Relaxed structures from a DFT study of PtAl2 (Fm-3m); fluorite-type structure, under a constant hydrostatic pressure of 4 GPa, in tension along [100]

They can include metastable forms, forms that only their symmetry keeps from distorting, and reference structures, such as a clean host or a free molecule. Many lattices were held, and may come from another functional.

The crystal (PtAl2), relaxed in r2SCAN with its tensile strain held at 1% and its other strains free, under a hydrostatic pressure of 4 GPa:
{"group": "I4/mmm", "cell": {"a": 4.118, "c": 5.906}, "sites": [["Al", "4d", 0, 0.5, 0.25], ["Pt", "2a", 0, 0, 0]]}

The crystal (PtAl2), relaxed in r2SCAN with its tensile strain held at 2.5% and its other strains free, under a hydrostatic pressure of 4 GPa:
{"group": "I4/mmm", "cell": {"a": 4.094, "c": 5.994}, "sites": [["Al", "4d", 0, 0.5, 0.25], ["Pt", "2a", 0, 0, 0]]}

The crystal (PtAl2), relaxed in r2SCAN with its tensile strain held at 5% and its other strains free, under a hydrostatic pressure of 4 GPa:
{"group": "I4/mmm", "cell": {"a": 4.054, "c": 6.14}, "sites": [["Al", "4d", 0, 0.5, 0.25], ["Pt", "2a", 0, 0, 0]]}

The crystal (PtAl2), relaxed in r2SCAN with its tensile strain held at 7.5% and its other strains free, under a hydrostatic pressure of 4 GPa:
{"group": "I4/mmm", "cell": {"a": 4.015, "c": 6.286}, "sites": [["Al", "4d", 0, 0.5, 0.25], ["Pt", "2a", 0, 0, 0]]}

The crystal (PtAl2), relaxed in r2SCAN with its tensile strain held at 10% and its other strains free, under a hydrostatic pressure of 4 GPa:
{"group": "I4/mmm", "cell": {"a": 3.977, "c": 6.432}, "sites": [["Al", "4d", 0, 0.5, 0.25], ["Pt", "2a", 0, 0, 0]]}

The crystal (PtAl2), relaxed in r2SCAN with its tensile strain held at 12.5% and its other strains free, under a hydrostatic pressure of 4 GPa:
{"group": "I4/mmm", "cell": {"a": 3.937, "c": 6.578}, "sites": [["Al", "4d", 0, 0.5, 0.25], ["Pt", "2a", 0, 0, 0]]}

The crystal (PtAl2), relaxed in r2SCAN with its tensile strain held at 15% and its other strains free, under a hydrostatic pressure of 4 GPa:
{"group": "I4/mmm", "cell": {"a": 3.901, "c": 6.724}, "sites": [["Al", "4d", 0, 0.5, 0.25], ["Pt", "2a", 0, 0, 0]]}

The crystal (PtAl2), relaxed in r2SCAN with its tensile strain held at 17.5% and its other strains free, under a hydrostatic pressure of 4 GPa:
{"group": "I4/mmm", "cell": {"a": 3.868, "c": 6.871}, "sites": [["Al", "4d", 0, 0.5, 0.25], ["Pt", "2a", 0, 0, 0]]}

The crystal (PtAl2), relaxed in r2SCAN with its tensile strain held at 20% and its other strains free, under a hydrostatic pressure of 4 GPa:
{"group": "I4/mmm", "cell": {"a": 3.835, "c": 7.017}, "sites": [["Al", "4d", 0, 0.5, 0.25], ["Pt", "2a", 0, 0, 0]]}

The crystal (PtAl2), relaxed in r2SCAN with its tensile strain held at 22.5% and its other strains free, under a hydrostatic pressure of 4 GPa:
{"group": "I4/mmm", "cell": {"a": 3.806, "c": 7.163}, "sites": [["Al", "4d", 0, 0.5, 0.25], ["Pt", "2a", 0, 0, 0]]}

The crystal (PtAl2), relaxed in r2SCAN with its tensile strain held at 25% and its other strains free, under a hydrostatic pressure of 4 GPa:
{"group": "I4/mmm", "cell": {"a": 3.78, "c": 7.309}, "sites": [["Al", "4d", 0, 0.5, 0.25], ["Pt", "2a", 0, 0, 0]]}

The crystal (PtAl2), relaxed in r2SCAN with its tensile strain held at 27.5% and its other strains free, under a hydrostatic pressure of 4 GPa:
{"group": "I4/mmm", "cell": {"a": 3.755, "c": 7.455}, "sites": [["Al", "4d", 0, 0.5, 0.25], ["Pt", "2a", 0, 0, 0]]}

The crystal (PtAl2), relaxed in r2SCAN with its tensile strain held at 30% and its other strains free, under a hydrostatic pressure of 4 GPa:
{"group": "I4/mmm", "cell": {"a": 3.733, "c": 7.602}, "sites": [["Al", "4d", 0, 0.5, 0.25], ["Pt", "2a", 0, 0, 0]]}

The crystal (PtAl2), relaxed in r2SCAN with its tensile strain held at 32.5% and its other strains free, under a hydrostatic pressure of 4 GPa:
{"group": "I4/mmm", "cell": {"a": 3.713, "c": 7.748}, "sites": [["Al", "4d", 0, 0.5, 0.25], ["Pt", "2a", 0, 0, 0]]}

The crystal (PtAl2), relaxed in r2SCAN with its tensile strain held at 35% and its other strains free, under a hydrostatic pressure of 4 GPa:
{"group": "I4/mmm", "cell": {"a": 3.7, "c": 7.894}, "sites": [["Al", "4d", 0, 0.5, 0.25], ["Pt", "2a", 0, 0, 0]]}

The crystal (PtAl2), relaxed in r2SCAN with its tensile strain held at 37.5% and its other strains free, under a hydrostatic pressure of 4 GPa:
{"group": "I4/mmm", "cell": {"a": 3.681, "c": 8.04}, "sites": [["Al", "4d", 0, 0.5, 0.25], ["Pt", "2a", 0, 0, 0]]}

The crystal (PtAl2), relaxed in r2SCAN with its tensile strain held at 40% and its other strains free, under a hydrostatic pressure of 4 GPa:
{"group": "I4/mmm", "cell": {"a": 3.665, "c": 8.186}, "sites": [["Al", "4d", 0, 0.5, 0.25], ["Pt", "2a", 0, 0, 0]]}

The crystal (PtAl2), relaxed in r2SCAN with its tensile strain held at 42.5% and its other strains free, under a hydrostatic pressure of 4 GPa:
{"group": "I4/mmm", "cell": {"a": 3.651, "c": 8.333}, "sites": [["Al", "4d", 0, 0.5, 0.25], ["Pt", "2a", 0, 0, 0]]}

The crystal (PtAl2), relaxed in r2SCAN with its tensile strain held at 45% and its other strains free, under a hydrostatic pressure of 4 GPa:
{"group": "I4/mmm", "cell": {"a": 3.637, "c": 8.479}, "sites": [["Al", "4d", 0, 0.5, 0.25], ["Pt", "2a", 0, 0, 0]]}

The crystal (PtAl2), relaxed in r2SCAN with its tensile strain held at 47.5% and its other strains free, under a hydrostatic pressure of 4 GPa:
{"group": "I4/mmm", "cell": {"a": 3.623, "c": 8.625}, "sites": [["Al", "4d", 0, 0.5, 0.25], ["Pt", "2a", 0, 0, 0]]}

The crystal (PtAl2), relaxed in r2SCAN with its tensile strain held at 50% and its other strains free, under a hydrostatic pressure of 4 GPa:
{"group": "I4/mmm", "cell": {"a": 3.61, "c": 8.771}, "sites": [["Al", "4d", 0, 0.5, 0.25], ["Pt", "2a", 0, 0, 0]]}

The crystal (PtAl2), relaxed in r2SCAN with its tensile strain held at 52.5% and its other strains free, under a hydrostatic pressure of 4 GPa:
{"group": "I4/mmm", "cell": {"a": 3.599, "c": 8.917}, "sites": [["Al", "4d", 0, 0.5, 0.25], ["Pt", "2a", 0, 0, 0]]}

The crystal (PtAl2), relaxed in r2SCAN with its tensile strain held at 57.5% and its other strains free, under a hydrostatic pressure of 4 GPa:
{"group": "I4/mmm", "cell": {"a": 3.577, "c": 9.21}, "sites": [["Al", "4d", 0, 0.5, 0.25], ["Pt", "2a", 0, 0, 0]]}

The crystal (PtAl2), relaxed in r2SCAN with its tensile strain held at 60% and its other strains free, under a hydrostatic pressure of 4 GPa:
{"group": "I4/mmm", "cell": {"a": 3.563, "c": 9.356}, "sites": [["Al", "4d", 0, 0.5, 0.25], ["Pt", "2a", 0, 0, 0]]}

The crystal (PtAl2), relaxed in r2SCAN with its tensile strain held at 62.5% and its other strains free, under a hydrostatic pressure of 4 GPa:
{"group": "I4/mmm", "cell": {"a": 3.55, "c": 9.502}, "sites": [["Al", "4d", 0, 0.5, 0.25], ["Pt", "2a", 0, 0, 0]]}

The crystal (PtAl2), relaxed in r2SCAN with its tensile strain held at 55% and its other strains free, under a hydrostatic pressure of 4 GPa:
{"group": "I4/mmm", "cell": {"a": 3.587, "c": 9.063}, "sites": [["Al", "4d", 0, 0.5, 0.25], ["Pt", "2a", 0, 0, 0]]}

The crystal (PtAl2), relaxed in PBEsol with its tensile strain held at 1% and its other strains free, under a hydrostatic pressure of 4 GPa:
{"group": "I4/mmm", "cell": {"a": 4.115, "c": 5.902}, "sites": [["Al", "4d", 0, 0.5, 0.25], ["Pt", "2a", 0, 0, 0]]}

The crystal (PtAl2), relaxed in PBEsol with its tensile strain held at 2.5% and its other strains free, under a hydrostatic pressure of 4 GPa:
{"group": "I4/mmm", "cell": {"a": 4.091, "c": 5.989}, "sites": [["Al", "4d", 0, 0.5, 0.25], ["Pt", "2a", 0, 0, 0]]}

The crystal (PtAl2), relaxed in PBEsol with its tensile strain held at 5% and its other strains free, under a hydrostatic pressure of 4 GPa:
{"group": "I4/mmm", "cell": {"a": 4.051, "c": 6.136}, "sites": [["Al", "4d", 0, 0.5, 0.25], ["Pt", "2a", 0, 0, 0]]}

The crystal (PtAl2), relaxed in PBEsol with its tensile strain held at 7.5% and its other strains free, under a hydrostatic pressure of 4 GPa:
{"group": "I4/mmm", "cell": {"a": 4.011, "c": 6.282}, "sites": [["Al", "4d", 0, 0.5, 0.25], ["Pt", "2a", 0, 0, 0]]}

The crystal (PtAl2), relaxed in PBEsol with its tensile strain held at 10% and its other strains free, under a hydrostatic pressure of 4 GPa:
{"group": "I4/mmm", "cell": {"a": 3.971, "c": 6.428}, "sites": [["Al", "4d", 0, 0.5, 0.25], ["Pt", "2a", 0, 0, 0]]}

The crystal (PtAl2), relaxed in PBEsol with its tensile strain held at 12.5% and its other strains free, under a hydrostatic pressure of 4 GPa:
{"group": "I4/mmm", "cell": {"a": 3.932, "c": 6.574}, "sites": [["Al", "4d", 0, 0.5, 0.25], ["Pt", "2a", 0, 0, 0]]}

The crystal (PtAl2), relaxed in PBEsol with its tensile strain held at 15% and its other strains free, under a hydrostatic pressure of 4 GPa:
{"group": "I4/mmm", "cell": {"a": 3.895, "c": 6.72}, "sites": [["Al", "4d", 0, 0.5, 0.25], ["Pt", "2a", 0, 0, 0]]}

The crystal (PtAl2), relaxed in PBEsol with its tensile strain held at 17.5% and its other strains free, under a hydrostatic pressure of 4 GPa:
{"group": "I4/mmm", "cell": {"a": 3.859, "c": 6.866}, "sites": [["Al", "4d", 0, 0.5, 0.25], ["Pt", "2a", 0, 0, 0]]}

The crystal (PtAl2), relaxed in PBEsol with its tensile strain held at 20% and its other strains free, under a hydrostatic pressure of 4 GPa:
{"group": "I4/mmm", "cell": {"a": 3.827, "c": 7.012}, "sites": [["Al", "4d", 0, 0.5, 0.25], ["Pt", "2a", 0, 0, 0]]}

The crystal (PtAl2), relaxed in PBEsol with its tensile strain held at 22.5% and its other strains free, under a hydrostatic pressure of 4 GPa:
{"group": "I4/mmm", "cell": {"a": 3.797, "c": 7.158}, "sites": [["Al", "4d", 0, 0.5, 0.25], ["Pt", "2a", 0, 0, 0]]}

The crystal (PtAl2), relaxed in PBEsol with its tensile strain held at 25% and its other strains free, under a hydrostatic pressure of 4 GPa:
{"group": "I4/mmm", "cell": {"a": 3.771, "c": 7.304}, "sites": [["Al", "4d", 0, 0.5, 0.25], ["Pt", "2a", 0, 0, 0]]}

The crystal (PtAl2), relaxed in PBEsol with its tensile strain held at 27.5% and its other strains free, under a hydrostatic pressure of 4 GPa:
{"group": "I4/mmm", "cell": {"a": 3.746, "c": 7.45}, "sites": [["Al", "4d", 0, 0.5, 0.25], ["Pt", "2a", 0, 0, 0]]}

The crystal (PtAl2), relaxed in PBEsol with its tensile strain held at 30% and its other strains free, under a hydrostatic pressure of 4 GPa:
{"group": "I4/mmm", "cell": {"a": 3.723, "c": 7.596}, "sites": [["Al", "4d", 0, 0.5, 0.25], ["Pt", "2a", 0, 0, 0]]}

The crystal (PtAl2), relaxed in PBEsol with its tensile strain held at 32.5% and its other strains free, under a hydrostatic pressure of 4 GPa:
{"group": "I4/mmm", "cell": {"a": 3.703, "c": 7.742}, "sites": [["Al", "4d", 0, 0.5, 0.25], ["Pt", "2a", 0, 0, 0]]}

The crystal (PtAl2), relaxed in PBEsol with its tensile strain held at 35% and its other strains free, under a hydrostatic pressure of 4 GPa:
{"group": "I4/mmm", "cell": {"a": 3.69, "c": 7.889}, "sites": [["Al", "4d", 0, 0.5, 0.25], ["Pt", "2a", 0, 0, 0]]}

The crystal (PtAl2), relaxed in PBEsol with its tensile strain held at 37.5% and its other strains free, under a hydrostatic pressure of 4 GPa:
{"group": "I4/mmm", "cell": {"a": 3.672, "c": 8.035}, "sites": [["Al", "4d", 0, 0.5, 0.25], ["Pt", "2a", 0, 0, 0]]}

The crystal (PtAl2), relaxed in PBEsol with its tensile strain held at 40% and its other strains free, under a hydrostatic pressure of 4 GPa:
{"group": "I4/mmm", "cell": {"a": 3.655, "c": 8.181}, "sites": [["Al", "4d", 0, 0.5, 0.25], ["Pt", "2a", 0, 0, 0]]}

The crystal (PtAl2), relaxed in PBEsol with its tensile strain held at 42.5% and its other strains free, under a hydrostatic pressure of 4 GPa:
{"group": "I4/mmm", "cell": {"a": 3.641, "c": 8.327}, "sites": [["Al", "4d", 0, 0.5, 0.25], ["Pt", "2a", 0, 0, 0]]}

The crystal (PtAl2), relaxed in PBEsol with its tensile strain held at 45% and its other strains free, under a hydrostatic pressure of 4 GPa:
{"group": "I4/mmm", "cell": {"a": 3.628, "c": 8.473}, "sites": [["Al", "4d", 0, 0.5, 0.25], ["Pt", "2a", 0, 0, 0]]}

The crystal (PtAl2), relaxed in PBEsol with its tensile strain held at 47.5% and its other strains free, under a hydrostatic pressure of 4 GPa:
{"group": "I4/mmm", "cell": {"a": 3.613, "c": 8.619}, "sites": [["Al", "4d", 0, 0.5, 0.25], ["Pt", "2a", 0, 0, 0]]}

The crystal (PtAl2), relaxed in PBEsol with its tensile strain held at 50% and its other strains free, under a hydrostatic pressure of 4 GPa:
{"group": "I4/mmm", "cell": {"a": 3.601, "c": 8.765}, "sites": [["Al", "4d", 0, 0.5, 0.25], ["Pt", "2a", 0, 0, 0]]}

The crystal (PtAl2), relaxed in PBEsol with its tensile strain held at 52.5% and its other strains free, under a hydrostatic pressure of 4 GPa:
{"group": "I4/mmm", "cell": {"a": 3.59, "c": 8.911}, "sites": [["Al", "4d", 0, 0.5, 0.25], ["Pt", "2a", 0, 0, 0]]}

The crystal (PtAl2), relaxed in PBEsol with its tensile strain held at 57.5% and its other strains free, under a hydrostatic pressure of 4 GPa:
{"group": "I4/mmm", "cell": {"a": 3.566, "c": 9.203}, "sites": [["Al", "4d", 0, 0.5, 0.25], ["Pt", "2a", 0, 0, 0]]}

The crystal (PtAl2), relaxed in PBEsol with its tensile strain held at 60% and its other strains free, under a hydrostatic pressure of 4 GPa:
{"group": "I4/mmm", "cell": {"a": 3.552, "c": 9.349}, "sites": [["Al", "4d", 0, 0.5, 0.25], ["Pt", "2a", 0, 0, 0]]}

The crystal (PtAl2), relaxed in PBEsol with its tensile strain held at 62.5% and its other strains free, under a hydrostatic pressure of 4 GPa:
{"group": "I4/mmm", "cell": {"a": 3.538, "c": 9.495}, "sites": [["Al", "4d", 0, 0.5, 0.25], ["Pt", "2a", 0, 0, 0]]}

The crystal (PtAl2), relaxed in PBEsol with its tensile strain held at 55% and its other strains free, under a hydrostatic pressure of 4 GPa:
{"group": "I4/mmm", "cell": {"a": 3.577, "c": 9.057}, "sites": [["Al", "4d", 0, 0.5, 0.25], ["Pt", "2a", 0, 0, 0]]}

The crystal (PtAl2), relaxed in RPBE with its tensile strain held at 1% and its other strains free, under a hydrostatic pressure of 4 GPa:
{"group": "I4/mmm", "cell": {"a": 4.167, "c": 5.976}, "sites": [["Al", "4d", 0, 0.5, 0.25], ["Pt", "2a", 0, 0, 0]]}

The crystal (PtAl2), relaxed in RPBE with its tensile strain held at 2.5% and its other strains free, under a hydrostatic pressure of 4 GPa:
{"group": "I4/mmm", "cell": {"a": 4.142, "c": 6.065}, "sites": [["Al", "4d", 0, 0.5, 0.25], ["Pt", "2a", 0, 0, 0]]}

The crystal (PtAl2), relaxed in RPBE with its tensile strain held at 5% and its other strains free, under a hydrostatic pressure of 4 GPa:
{"group": "I4/mmm", "cell": {"a": 4.102, "c": 6.213}, "sites": [["Al", "4d", 0, 0.5, 0.25], ["Pt", "2a", 0, 0, 0]]}

The crystal (PtAl2), relaxed in RPBE with its tensile strain held at 7.5% and its other strains free, under a hydrostatic pressure of 4 GPa:
{"group": "I4/mmm", "cell": {"a": 4.061, "c": 6.361}, "sites": [["Al", "4d", 0, 0.5, 0.25], ["Pt", "2a", 0, 0, 0]]}

The crystal (PtAl2), relaxed in RPBE with its tensile strain held at 10% and its other strains free, under a hydrostatic pressure of 4 GPa:
{"group": "I4/mmm", "cell": {"a": 4.022, "c": 6.509}, "sites": [["Al", "4d", 0, 0.5, 0.25], ["Pt", "2a", 0, 0, 0]]}

The crystal (PtAl2), relaxed in RPBE with its tensile strain held at 12.5% and its other strains free, under a hydrostatic pressure of 4 GPa:
{"group": "I4/mmm", "cell": {"a": 3.982, "c": 6.657}, "sites": [["Al", "4d", 0, 0.5, 0.25], ["Pt", "2a", 0, 0, 0]]}

The crystal (PtAl2), relaxed in RPBE with its tensile strain held at 15% and its other strains free, under a hydrostatic pressure of 4 GPa:
{"group": "I4/mmm", "cell": {"a": 3.947, "c": 6.805}, "sites": [["Al", "4d", 0, 0.5, 0.25], ["Pt", "2a", 0, 0, 0]]}

The crystal (PtAl2), relaxed in RPBE with its tensile strain held at 17.5% and its other strains free, under a hydrostatic pressure of 4 GPa:
{"group": "I4/mmm", "cell": {"a": 3.91, "c": 6.953}, "sites": [["Al", "4d", 0, 0.5, 0.25], ["Pt", "2a", 0, 0, 0]]}

The crystal (PtAl2), relaxed in RPBE with its tensile strain held at 20% and its other strains free, under a hydrostatic pressure of 4 GPa:
{"group": "I4/mmm", "cell": {"a": 3.878, "c": 7.101}, "sites": [["Al", "4d", 0, 0.5, 0.25], ["Pt", "2a", 0, 0, 0]]}

The crystal (PtAl2), relaxed in RPBE with its tensile strain held at 22.5% and its other strains free, under a hydrostatic pressure of 4 GPa:
{"group": "I4/mmm", "cell": {"a": 3.849, "c": 7.248}, "sites": [["Al", "4d", 0, 0.5, 0.25], ["Pt", "2a", 0, 0, 0]]}

The crystal (PtAl2), relaxed in RPBE with its tensile strain held at 25% and its other strains free, under a hydrostatic pressure of 4 GPa:
{"group": "I4/mmm", "cell": {"a": 3.822, "c": 7.396}, "sites": [["Al", "4d", 0, 0.5, 0.25], ["Pt", "2a", 0, 0, 0]]}

The crystal (PtAl2), relaxed in RPBE with its tensile strain held at 27.5% and its other strains free, under a hydrostatic pressure of 4 GPa:
{"group": "I4/mmm", "cell": {"a": 3.797, "c": 7.544}, "sites": [["Al", "4d", 0, 0.5, 0.25], ["Pt", "2a", 0, 0, 0]]}

The crystal (PtAl2), relaxed in RPBE with its tensile strain held at 30% and its other strains free, under a hydrostatic pressure of 4 GPa:
{"group": "I4/mmm", "cell": {"a": 3.775, "c": 7.692}, "sites": [["Al", "4d", 0, 0.5, 0.25], ["Pt", "2a", 0, 0, 0]]}

The crystal (PtAl2), relaxed in RPBE with its tensile strain held at 32.5% and its other strains free, under a hydrostatic pressure of 4 GPa:
{"group": "I4/mmm", "cell": {"a": 3.755, "c": 7.84}, "sites": [["Al", "4d", 0, 0.5, 0.25], ["Pt", "2a", 0, 0, 0]]}

The crystal (PtAl2), relaxed in RPBE with its tensile strain held at 35% and its other strains free, under a hydrostatic pressure of 4 GPa:
{"group": "I4/mmm", "cell": {"a": 3.741, "c": 7.988}, "sites": [["Al", "4d", 0, 0.5, 0.25], ["Pt", "2a", 0, 0, 0]]}

The crystal (PtAl2), relaxed in RPBE with its tensile strain held at 37.5% and its other strains free, under a hydrostatic pressure of 4 GPa:
{"group": "I4/mmm", "cell": {"a": 3.725, "c": 8.136}, "sites": [["Al", "4d", 0, 0.5, 0.25], ["Pt", "2a", 0, 0, 0]]}

The crystal (PtAl2), relaxed in RPBE with its tensile strain held at 40% and its other strains free, under a hydrostatic pressure of 4 GPa:
{"group": "I4/mmm", "cell": {"a": 3.708, "c": 8.284}, "sites": [["Al", "4d", 0, 0.5, 0.25], ["Pt", "2a", 0, 0, 0]]}

The crystal (PtAl2), relaxed in RPBE with its tensile strain held at 42.5% and its other strains free, under a hydrostatic pressure of 4 GPa:
{"group": "I4/mmm", "cell": {"a": 3.695, "c": 8.432}, "sites": [["Al", "4d", 0, 0.5, 0.25], ["Pt", "2a", 0, 0, 0]]}

The crystal (PtAl2), relaxed in RPBE with its tensile strain held at 45% and its other strains free, under a hydrostatic pressure of 4 GPa:
{"group": "I4/mmm", "cell": {"a": 3.682, "c": 8.58}, "sites": [["Al", "4d", 0, 0.5, 0.25], ["Pt", "2a", 0, 0, 0]]}

The crystal (PtAl2), relaxed in RPBE with its tensile strain held at 47.5% and its other strains free, under a hydrostatic pressure of 4 GPa:
{"group": "I4/mmm", "cell": {"a": 3.669, "c": 8.728}, "sites": [["Al", "4d", 0, 0.5, 0.25], ["Pt", "2a", 0, 0, 0]]}

The crystal (PtAl2), relaxed in RPBE with its tensile strain held at 50% and its other strains free, under a hydrostatic pressure of 4 GPa:
{"group": "I4/mmm", "cell": {"a": 3.657, "c": 8.876}, "sites": [["Al", "4d", 0, 0.5, 0.25], ["Pt", "2a", 0, 0, 0]]}

The crystal (PtAl2), relaxed in RPBE with its tensile strain held at 52.5% and its other strains free, under a hydrostatic pressure of 4 GPa:
{"group": "I4/mmm", "cell": {"a": 3.647, "c": 9.024}, "sites": [["Al", "4d", 0, 0.5, 0.25], ["Pt", "2a", 0, 0, 0]]}

The crystal (PtAl2), relaxed in RPBE with its tensile strain held at 57.5% and its other strains free, under a hydrostatic pressure of 4 GPa:
{"group": "I4/mmm", "cell": {"a": 3.624, "c": 9.319}, "sites": [["Al", "4d", 0, 0.5, 0.25], ["Pt", "2a", 0, 0, 0]]}

The crystal (PtAl2), relaxed in RPBE with its tensile strain held at 60% and its other strains free, under a hydrostatic pressure of 4 GPa:
{"group": "I4/mmm", "cell": {"a": 3.612, "c": 9.467}, "sites": [["Al", "4d", 0, 0.5, 0.25], ["Pt", "2a", 0, 0, 0]]}

The crystal (PtAl2), relaxed in RPBE with its tensile strain held at 62.5% and its other strains free, under a hydrostatic pressure of 4 GPa:
{"group": "I4/mmm", "cell": {"a": 3.6, "c": 9.615}, "sites": [["Al", "4d", 0, 0.5, 0.25], ["Pt", "2a", 0, 0, 0]]}

The crystal (PtAl2), relaxed in RPBE with its tensile strain held at 55% and its other strains free, under a hydrostatic pressure of 4 GPa:
{"group": "I4/mmm", "cell": {"a": 3.635, "c": 9.172}, "sites": [["Al", "4d", 0, 0.5, 0.25], ["Pt", "2a", 0, 0, 0]]}
